Q: What does MACE-MPA-0 (machine-learned potential) give for AuInO₂ (R3̄m, #166)?
A: The energy of formation is -1.11 eV per atom.

Task: estimate the r2SCAN result for BiTaS₂Se₂ (P3m1, #156) (remark: doubtful: it includes the strain energy of another functional's geometry).
Answer: energy of formation -0.41 eV per atom

Task: estimate the SCAN result for Sn2GeSi5 (Cmm2) (remark: doubtful: it includes the strain energy of another functional's geometry).
Answer: energy of formation 0.13 eV per atom

Task: estimate the PBE result for Hf2ZrC3 (I4/mmm).
Answer: energy of formation -0.98 eV per atom